First-principles data

r2SCAN meta-GGA predicts that a Zn atom (neighbours O at 1.88, 1.91, 2.03 and 2.13 Å; nearest metal Ga at 3.01 Å) in amorphous phase of In-Ga-Zn-O with 3:1:1 cation stoichiometry (melt-quench model no. 8, without defects) (remark: not checked against measurements; a learned potential made the glass) has a Zn 1s XPS binding energy shift (initial-state approximation) referenced to the mean of all Zn sites in the defect-free film of 0.17 eV. r2SCAN meta-GGA gives a Zn atom (bonded to 4 O; 2.77 Å from the defect) at interstitial H (charge -1; as a hydroxyl; nearest metals Ga at 2.4 Å, Ga at 2.7 Å, Ga at 2.7 Å, In at 2.7 Å and In at 2.8 Å) in amorphous phase of In-Ga-Zn-O with 1:3:2 cation stoichiometry (remark: not checked against measurements; a learned potential made the glass; metals trap two of the electrons, and in HSE06 such forms are almost never as stable as charge +1; without the cell's charged background, about 0.2 eV higher per unit of positive charge; with the core hole its sign may differ) a Zn 1s XPS binding energy shift (initial-state approximation) referenced to the mean of all Zn sites in the defect-free film of 0.23 eV and a defect-induced initial-state shift in the Zn 1s binding energy of the same atom of 0.07 eV. r2SCAN meta-GGA predicts that a Zn atom (bonded to 4 O; to 5 O without the defect; 2.43 Å from the defect) at interstitial H (charge +1; as a hydroxyl; nearest metals Zn at 2.4 Å, Ga at 2.5 Å, Zn at 2.5 Å, In at 2.9 Å and In at 3.1 Å) in amorphous phase of In-Ga-Zn-O with 3:2:1 cation stoichiometry (remark: not checked against measurements; a learned potential made the glass; without the cell's charged background, about 0.2 eV higher per unit of positive charge; with the core hole its sign may differ) has a Zn 1s XPS binding energy shift (initial-state approximation) referenced to the mean of all Zn sites in the defect-free film of 0.12 eV and a defect-induced initial-state shift in the Zn 1s binding energy of the same atom of 0.11 eV. r2SCAN meta-GGA predicts that a Zn atom (with a share of the trapped electrons; neighbours O at 1.95 and 1.97 Å; nearest metal Zn at 2.36 Å; 2.09 Å from the defect) at an O vacancy (charge 0; the missing O was bonded to 1 In and 3 Zn; nearest metals Zn at 1.6 Å, Zn at 2.1 Å, Zn at 2.3 Å, In at 2.6 Å and Zn at 3.3 Å) in amorphous In-Zn-O with In:Zn = 1:5 (remark: not checked against measurements; a learned potential made the glass; with the core hole its sign may differ) has a Zn 1s XPS binding energy shift (initial-state approximation) referenced to the mean of all Zn sites in the defect-free film of 1.18 eV and a defect-induced initial-state shift in the Zn 1s binding energy of the same atom of 0.67 eV. r2SCAN meta-GGA gives a Zn atom (bonded to 4 O; 3.52 Å from the defect) at interstitial H (charge -1; as H on metal; nearest metals Ga at 1.5 Å, Ga at 2.6 Å, Zn at 2.9 Å, Zn at 3.0 Å and Ga at 3.1 Å) in amorphous Ga-Zn-O with Ga:Zn = 1:2 (remark: not checked against measurements; a learned potential made the glass; usually not the lowest form at this charge; includes a lasting rearrangement of the glass; without the cell's charged background, about 0.2 eV higher per unit of positive charge; with the core hole its sign may differ) a Zn 1s XPS binding energy shift (initial-state approximation) referenced to the mean of all Zn sites in the defect-free film of -0.03 eV and a defect-induced initial-state shift in the Zn 1s binding energy of the same atom of -0.05 eV. r2SCAN meta-GGA predicts that a Zn atom (neighbours O at 1.94, 1.95 and 2.01 Å; H at 1.66 Å; nearest metal In at 2.94 Å; 1.66 Å from the defect) at an O vacancy with one H 4.4 Å away (charge -1; as H on metal; the missing O was bonded to 2 In and 2 Zn; the metals nearest to the vacant site are In at 1.8 Å, In at 2.0 Å, Zn at 2.2 Å, Zn at 3.2 Å and In at 3.5 Å) in amorphous In-Zn-O with In:Zn = 2:1 (remark: not checked against measurements; a learned potential made the glass; the structure isn't a minimum in HSE06; it may ionize in a larger cell; metals trap two of the electrons, and in HSE06 such forms are almost never as stable as charge +1; without the cell's charged background, about 0.2 eV higher per unit of positive charge; with the core hole its sign may differ) has a Zn 1s XPS binding energy shift (initial-state approximation) referenced to the mean of all Zn sites in the defect-free film of 0.37 eV and a defect-induced initial-state shift in the Zn 1s binding energy of the same atom of 0.37 eV. r2SCAN meta-GGA gives a Zn atom (bonded to 4 O; 3.64 Å from the defect) at interstitial H (charge -1; as H on metal; nearest metals In at 1.9 Å, In at 2.0 Å, Zn at 2.5 Å, In at 3.0 Å and In at 3.6 Å) in amorphous phase of In-Ga-Zn-O with 10:1:1 cation stoichiometry (remark: not checked against measurements; a learned potential made the glass; usually not the lowest form at this charge; without the cell's charged background, about 0.2 eV higher per unit of positive charge; with the core hole its sign may differ) a Zn 1s XPS binding energy shift (initial-state approximation) referenced to the mean of all Zn sites in the defect-free film of 0.19 eV and a defect-induced initial-state shift in the Zn 1s binding energy of the same atom of -0.13 eV. r2SCAN meta-GGA gives a Zn atom (bonded to 5 O; 2.67 Å from the defect) at interstitial H (charge -1; as H on metal; nearest metals In at 1.9 Å, In at 2.0 Å, Zn at 2.7 Å, In at 2.9 Å and In at 3.5 Å) in amorphous In-Zn-O with In:Zn = 5:1 (remark: not checked against measurements; a learned potential made the glass; usually not the lowest form at this charge; includes a lasting rearrangement of the glass; without the cell's charged background, about 0.2 eV higher per unit of positive charge; with the core hole its sign may differ) a Zn 1s XPS binding energy shift (initial-state approximation) referenced to the mean of all Zn sites in the defect-free film of -0.49 eV and a defect-induced initial-state shift in the Zn 1s binding energy of the same atom of 0.09 eV. r2SCAN meta-GGA gives a Zn atom (bonded to 4 O; 3.69 Å from the defect) at interstitial H (charge +1; as a hydroxyl; nearest metals Zn at 2.4 Å, Zn at 2.4 Å, Zn at 2.6 Å, In at 2.6 Å and In at 2.9 Å) in amorphous In-Zn-O with In:Zn = 1:3 (remark: not checked against measurements; a learned potential made the glass; without the cell's charged background, about 0.2 eV higher per unit of positive charge; with the core hole its sign may differ) a Zn 1s XPS binding energy shift (initial-state approximation) referenced to the mean of all Zn sites in the defect-free film of -0.20 eV and a defect-induced initial-state shift in the Zn 1s binding energy of the same atom of 0.00 eV. r2SCAN meta-GGA predicts that a Zn atom (bonded to 4 O; 3.43 Å from the defect) at interstitial H (charge -1; as a hydroxyl; nearest metals In at 2.5 Å, Zn at 2.6 Å, In at 2.7 Å, In at 2.7 Å and Zn at 2.8 Å) in amorphous In-Ga-Zn oxide (In:Ga:Zn = 1:2:1) (remark: not checked against measurements; a learned potential made the glass; it may ionize in a larger cell; metals trap two of the electrons, and in HSE06 such forms are almost never as stable as charge +1; includes a lasting rearrangement of the glass; without the cell's charged background, about 0.2 eV higher per unit of positive charge; with the core hole its sign may differ) has a Zn 1s XPS binding energy shift (initial-state approximation) referenced to the mean of all Zn sites in the defect-free film of -0.43 eV and a defect-induced initial-state shift in the Zn 1s binding energy of the same atom of -0.65 eV. r2SCAN meta-GGA gives a Zn atom (bonded to 4 O; 3.31 Å from the defect) at an O vacancy with one H 3.4 Å away (charge -1; as H on metal; the missing O was bonded to 1 Ga and 2 Zn; the metals nearest to the vacant site are Zn at 1.6 Å, Zn at 1.7 Å, Zn at 2.1 Å, Zn at 2.2 Å and Zn at 3.3 Å) in amorphous phase of In-Ga-Zn-O with 1:1:4 cation stoichiometry (remark: not checked against measurements; a learned potential made the glass; it may ionize in a larger cell; metals trap two of the electrons, and in HSE06 such forms are almost never as stable as charge +1; includes a lasting rearrangement of the glass; without the cell's charged background, about 0.2 eV higher per unit of positive charge; with the core hole its sign may differ) a Zn 1s XPS binding energy shift (initial-state approximation) referenced to the mean of all Zn sites in the defect-free film of -0.01 eV and a defect-induced initial-state shift in the Zn 1s binding energy of the same atom of -0.22 eV. r2SCAN meta-GGA predicts that a Zn atom (neighbours O at 2.00, 2.08 and 2.19 Å; H at 1.69 Å; nearest metal Zn at 2.71 Å; 1.69 Å from the defect) at an O vacancy with one H 2.8 Å away (charge -1; as H on metal; the missing O was bonded to 1 Ga and 2 Zn; the metals nearest to the vacant site are Zn at 1.5 Å, Ga at 1.6 Å, Zn at 1.9 Å, Zn at 3.2 Å and Zn at 3.5 Å) in amorphous Ga-Zn-O with Ga:Zn = 1:5 (remark: not checked against measurements; a learned potential made the glass; metals trap two of the electrons, and in HSE06 such forms are almost never as stable as charge +1; without the cell's charged background, about 0.2 eV higher per unit of positive charge; with the core hole its sign may differ) has a Zn 1s XPS binding energy shift (initial-state approximation) referenced to the mean of all Zn sites in the defect-free film of 0.62 eV and a defect-induced initial-state shift in the Zn 1s binding energy of the same atom of 0.17 eV. r2SCAN meta-GGA gives a Zn atom (bonded to 4 O; 3.95 Å from the defect) at an O vacancy (charge +2; the missing O was bonded to 2 Ga and 1 Zn; nearest metals Ga at 2.1 Å, Zn at 2.1 Å, Ga at 2.5 Å, Zn at 2.8 Å and Ga at 3.1 Å) in amorphous Ga-Zn-O with Ga:Zn = 2:1 (remark: not checked against measurements; a learned potential made the glass; includes a lasting rearrangement of the glass; without the cell's charged background, about 0.2 eV higher per unit of positive charge; with the core hole its sign may differ) a Zn 1s XPS binding energy shift (initial-state approximation) referenced to the mean of all Zn sites in the defect-free film of 0.09 eV and a defect-induced initial-state shift in the Zn 1s binding energy of the same atom of -0.16 eV. r2SCAN meta-GGA gives a Zn atom (bonded to 4 O; 3.18 Å from the defect) at interstitial H (charge -1; as a hydroxyl; nearest metals Zn at 2.5 Å, Zn at 2.5 Å, In at 2.7 Å, Ga at 2.7 Å and Zn at 3.2 Å) in amorphous phase of In-Ga-Zn-O with 2:1:3 cation stoichiometry (remark: not checked against measurements; a learned potential made the glass; it may ionize in a larger cell; metals trap two of the electrons, and in HSE06 such forms are almost never as stable as charge +1; without the cell's charged background, about 0.2 eV higher per unit of positive charge; with the core hole its sign may differ) a Zn 1s XPS binding energy shift (initial-state approximation) referenced to the mean of all Zn sites in the defect-free film of 0.29 eV and a defect-induced initial-state shift in the Zn 1s binding energy of the same atom of 0.10 eV. r2SCAN meta-GGA predicts that a Zn atom (bonded to 4 O; 2.95 Å from the defect) at an O vacancy (charge +2; the missing O was bonded to 2 In and 2 Zn; nearest metals Zn at 2.3 Å, In at 2.3 Å, In at 2.4 Å, Zn at 2.9 Å and Zn at 3.2 Å) in amorphous phase of In-Ga-Zn-O with 1:1:2 cation stoichiometry (remark: not checked against measurements; a learned potential made the glass; includes a lasting rearrangement of the glass; without the cell's charged background, about 0.2 eV higher per unit of positive charge; with the core hole its sign may differ) has a Zn 1s XPS binding energy shift (initial-state approximation) referenced to the mean of all Zn sites in the defect-free film of 0.34 eV and a defect-induced initial-state shift in the Zn 1s binding energy of the same atom of 0.36 eV. r2SCAN meta-GGA predicts that a Zn atom (bonded to 4 O; 2.87 Å from the defect) at an O vacancy (charge 0; the missing O was bonded to 2 In and 2 Zn; nearest metals Zn at 1.5 Å, In at 1.9 Å, In at 2.0 Å, Zn at 2.9 Å and Zn at 3.5 Å) in amorphous phase of In-Ga-Zn-O with 5:1:3 cation stoichiometry (remark: not checked against measurements; a learned potential made the glass; the structure isn't a minimum in HSE06; with the core hole its sign may differ) has a Zn 1s XPS binding energy shift (initial-state approximation) referenced to the mean of all Zn sites in the defect-free film of 0.23 eV and a defect-induced initial-state shift in the Zn 1s binding energy of the same atom of 0.06 eV. r2SCAN meta-GGA predicts that a Zn atom (neighbours O at 1.87, 1.95, 2.17 and 2.27 Å; nearest metal Ga at 3.14 Å; 3.82 Å from the defect) at an O vacancy (charge +2; the missing O was bonded to 3 In and 1 Ga; nearest metals In at 2.0 Å, In at 2.2 Å, Ga at 2.4 Å, In at 2.8 Å and Zn at 3.6 Å) in InGaZnO4 (amorphous, low density, 4.75 g/cm³) (remark: not checked against measurements; a learned potential made the glass; includes a lasting rearrangement of the glass; without the cell's charged background, about 0.2 eV higher per unit of positive charge; with the core hole its sign may differ) has a Zn 1s XPS binding energy shift (initial-state approximation) referenced to the mean of all Zn sites in the defect-free film of 0.23 eV and a defect-induced initial-state shift in the Zn 1s binding energy of the same atom of -0.59 eV. r2SCAN meta-GGA gives a Zn atom (bonded to 4 O; 3.80 Å from the defect) at an O vacancy holding one H (charge +1; as H on metal; the missing O was bonded to 3 Ga; nearest metals Ga at 1.7 Å, Ga at 2.3 Å, Ga at 2.5 Å, Ga at 2.9 Å and Ga at 3.3 Å) in amorphous Ga-Zn-O with Ga:Zn = 5:1 (remark: not checked against measurements; a learned potential made the glass; without the cell's charged background, about 0.2 eV higher per unit of positive charge; with the core hole its sign may differ) a Zn 1s XPS binding energy shift (initial-state approximation) referenced to the mean of all Zn sites in the defect-free film of -0.23 eV and a defect-induced initial-state shift in the Zn 1s binding energy of the same atom of 0.00 eV. r2SCAN meta-GGA predicts that a Zn atom (bonded to 4 O; 3.69 Å from the defect) (the lower in shift of 2 such) at an O vacancy (charge 0; the missing O was bonded to 1 In and 3 Zn; nearest metals Zn at 1.5 Å, In at 1.9 Å, Zn at 2.3 Å, Zn at 2.5 Å and Zn at 3.7 Å) in amorphous In-Ga-Zn oxide (In:Ga:Zn = 2:1:2) (remark: not checked against measurements; a learned potential made the glass; with the core hole its sign may differ) has a Zn 1s XPS binding energy shift (initial-state approximation) referenced to the mean of all Zn sites in the defect-free film of -0.26 eV and a defect-induced initial-state shift in the Zn 1s binding energy of the same atom of -0.16 eV. r2SCAN meta-GGA gives a Zn atom (neighbours O at 2.01, 2.03 and 2.07 Å; H at 1.73 Å; nearest metal Zn at 3.06 Å; 1.73 Å from the defect) at an O vacancy holding one H (charge -1; as H on metal; the missing O was bonded to 1 In and 2 Zn; nearest metals Zn at 1.7 Å, In at 1.9 Å, Zn at 2.0 Å, Zn at 3.1 Å and Zn at 3.4 Å) in amorphous In-Zn-O with In:Zn = 1:1 (remark: not checked against measurements; a learned potential made the glass; it may ionize in a larger cell; metals trap two of the electrons, and in HSE06 such forms are almost never as stable as charge +1; without the cell's charged background, about 0.2 eV higher per unit of positive charge; with the core hole its sign may differ) a Zn 1s XPS binding energy shift (initial-state approximation) referenced to the mean of all Zn sites in the defect-free film of 0.55 eV and a defect-induced initial-state shift in the Zn 1s binding energy of the same atom of 0.49 eV. r2SCAN meta-GGA predicts that a Zn atom (with a share of the trapped electrons; neighbours O at 1.89, 1.96 and 2.49 Å; nearest metal Ga at 2.40 Å; 1.46 Å from the defect) at an O vacancy (charge 0; the missing O was bonded to 1 Ga and 2 Zn; nearest metals Zn at 1.5 Å, Ga at 1.7 Å, Zn at 1.9 Å, Ga at 3.2 Å and In at 3.6 Å) in amorphous phase of In-Ga-Zn-O with 1:4:1 cation stoichiometry (remark: not checked against measurements; a learned potential made the glass; includes a lasting rearrangement of the glass; with the core hole its sign may differ) has a Zn 1s XPS binding energy shift (initial-state approximation) referenced to the mean of all Zn sites in the defect-free film of 1.37 eV and a defect-induced initial-state shift in the Zn 1s binding energy of the same atom of 1.35 eV. r2SCAN meta-GGA predicts that a Zn atom (bonded to 4 O; to 5 O without the defect; 3.60 Å from the defect) at interstitial H (charge -1; as a hydroxyl; nearest metals Ga at 2.3 Å, Ga at 2.4 Å, In at 2.7 Å, In at 2.8 Å and In at 3.0 Å) in amorphous In-Ga-Zn oxide (In:Ga:Zn = 2:3:1) (remark: not checked against measurements; a learned potential made the glass; metals trap two of the electrons, and in HSE06 such forms are almost never as stable as charge +1; includes a lasting rearrangement of the glass; without the cell's charged background, about 0.2 eV higher per unit of positive charge; with the core hole its sign may differ) has a Zn 1s XPS binding energy shift (initial-state approximation) referenced to the mean of all Zn sites in the defect-free film of -0.35 eV and a defect-induced initial-state shift in the Zn 1s binding energy of the same atom of -0.55 eV. r2SCAN meta-GGA gives a Zn atom (bonded to 4 O and 1 H; to 4 O without the defect; 1.70 Å from the defect) at an O vacancy holding two H (charge 0; as two H on metals; the missing O was bonded to 2 In, 1 Ga and 1 Zn; nearest metals In at 2.0 Å, In at 2.2 Å, Ga at 2.3 Å, Zn at 2.8 Å and Ga at 3.3 Å) in amorphous In-Ga-Zn oxide (In:Ga:Zn = 3:1:2) (remark: not checked against measurements; a learned potential made the glass; includes a lasting rearrangement of the glass; with the core hole its sign may differ) a Zn 1s XPS binding energy shift (initial-state approximation) referenced to the mean of all Zn sites in the defect-free film of 0.28 eV and a defect-induced initial-state shift in the Zn 1s binding energy of the same atom of 0.77 eV. r2SCAN meta-GGA predicts that a Zn atom (bonded to 4 O; 3.32 Å from the defect) at interstitial H (charge -1; as H on metal; nearest metals In at 1.9 Å, In at 2.0 Å, Zn at 2.8 Å, In at 2.9 Å and Zn at 3.1 Å) in amorphous In-Zn oxide (In:Zn = 1:2) (remark: not checked against measurements; a learned potential made the glass; usually not the lowest form at this charge; without the cell's charged background, about 0.2 eV higher per unit of positive charge; with the core hole its sign may differ) has a Zn 1s XPS binding energy shift (initial-state approximation) referenced to the mean of all Zn sites in the defect-free film of -0.34 eV and a defect-induced initial-state shift in the Zn 1s binding energy of the same atom of -0.41 eV. r2SCAN meta-GGA gives a Zn atom (bonded to 4 O; 2.92 Å from the defect) at interstitial H (charge -1; as H on metal; nearest metals Ga at 1.5 Å, Zn at 2.8 Å, Zn at 2.9 Å, Ga at 3.1 Å and Ga at 3.2 Å) in amorphous Ga-Zn oxide (Ga:Zn = 1:1) (remark: not checked against measurements; a learned potential made the glass; usually not the lowest form at this charge; without the cell's charged background, about 0.2 eV higher per unit of positive charge; with the core hole its sign may differ) a Zn 1s XPS binding energy shift (initial-state approximation) referenced to the mean of all Zn sites in the defect-free film of -0.07 eV and a defect-induced initial-state shift in the Zn 1s binding energy of the same atom of -0.18 eV. r2SCAN meta-GGA predicts that a Zn atom (bonded to 4 O; 3.94 Å from the defect) at an O vacancy holding one H (charge -1; as H on metal; the missing O was bonded to 4 In; nearest metals In at 1.5 Å, In at 2.1 Å, In at 2.2 Å, In at 2.5 Å and Zn at 3.7 Å) in amorphous phase of In-Ga-Zn-O with 5:1:6 cation stoichiometry (remark: not checked against measurements; a learned potential made the glass; it may ionize in a larger cell; metals trap two of the electrons, and in HSE06 such forms are almost never as stable as charge +1; without the cell's charged background, about 0.2 eV higher per unit of positive charge; with the core hole its sign may differ) has a Zn 1s XPS binding energy shift (initial-state approximation) referenced to the mean of all Zn sites in the defect-free film of -0.11 eV and a defect-induced initial-state shift in the Zn 1s binding energy of the same atom of -0.09 eV.